Computed values

formula & case & functional & remark & ionization energy [eV] \\
\hline
Sn2Ge2SeTe3 & sheet, +0.8% biaxial strain in its plane & r²SCAN+rVV10 & doubtful & 4.09 \\
SnPbO2 & nanosheet & DFT-PBEsol & doubtful & 5.76 \\
HfSeTe & nanosheet, isotropic in-plane strain of +0.75% & DFT-r2SCAN & - & 5.09 \\
WSSe & sheet, +1% biaxial strain in its plane & HSE03 & doubtful & 5.38 \\